Calculated properties

[PBE] CaBaSn2O6 (P4/mmm), on the lattice of CaBaTi2O6: mean nearest-neighbor separation = 2.130 angstrom, avg. NN distance at the Sn site (6 neighbors) = 1.981 angstrom